DFT results

formula & symmetry & system & functional & remark & result \\
\hline
Fe6TlSn & P4/mmm & - & AM05 & - & density of states within about 0.2 eV of the Fermi level 0.923 states/eV per atom; spin polarisation near the Fermi level -47.91 %; largest spin moment on one atom 2.629 μB \\
C28H16N2 & C2/c & +2.4% [010]/[001] shear strain & rVV10 & doubtful: the cell isn't fully relaxed & mean electron effective mass 4.18 electron masses \\
Sr2Pt4AgSb3 & P-4m2 & -4.5% uniaxial strain along [001] & DFT (PBEsol) & doubtful & energy relative to the unstrained cell 8.145 meV/atom \\
Au1 Sr2 Zn1 & P2_1/m & +0.75% equibiaxial strain in (001) & DFT (PBEsol) & - & density of states within about 0.2 eV of the Fermi level 0.651 states/eV per atom; energy relative to the unstrained cell 0.447 meV/atom; mean in-plane stress, positive in tension 0.290 GPa \\
Au3 Y4 Zn1 & P4/mmm & - & DFT (PBEsol) & - & formation energy -0.7 eV per atom \\
B1 Bi1 Cu2 Se4 & Ama2 & - & r2SCAN meta-GGA & - & volume 22 Å³ per atom \\
Nb1 Ni1 Si3 Ti1 & Amm2 & - & r2SCAN meta-GGA & - & formation energy -0.4 eV per atom \\
Ca1 O8 P2 Ti1 & C2/m & +1.2% equibiaxial strain in (100) & SevenNet-l3i5 (machine-learned potential) & - & volume 13 Å³ per atom \\
C2 Hf5 P2 Zr1 & Amm2 & -1.5% equibiaxial strain in (100) & HSE06 hybrid DFT & - & volume 16 Å³ per atom \\
Ag1 Al1 Ga1 Li1 S4 & I-4 & - & DFT (PBEsol) & - & shear modulus (Hill average) 21.99 GPa; Young's modulus (Hill average) 58.60 GPa; elastic constant C11 77.60 GPa; elastic constant C12 45.73 GPa; elastic constant C13 50.71 GPa \\
Mn2 S6 Ti1 & C2/m & P = 4 GPa & r²SCAN-L & - & net magnetic moment 0.6 μB per atom \\
CaSnTe2 & P4/mmm & - & GLLB-SC & - & hole mass (harmonic mean over directions) 0.053 m_e \\